DFT results

Formula  Case  Method  Remark  Migration energy of the S–vacancy pair on Cu sites along [$\bar{1}$01] [eV]  Migration energy of the S–vacancy pair on Cu sites along [1$\bar{2}$1] [eV]
interfacial diffusion of S at the Cu(111)/α-quartz SiO$_{2}$(0001) coincidence interface with O termination  4:1 coincidence cell, rotation angle 0°, SiO$_{2}$ strained by 2.8% and 2.8%  RPBE  the same calculation in r2SCAN missed its lab check; an idealized interface  0.84  0.84